DFT results

hexagonal triuranium octaoxide, started as Amm2 by MACE-MPA-0 (machine-learned potential) → E − E(Cmmm) -0.47 meV/atom
Ni5Ti (C2/m) by optB86b-vdW (remark: doubtful: it includes the strain energy of another functional's geometry) → E − E(Cmmm) 12.89 meV/atom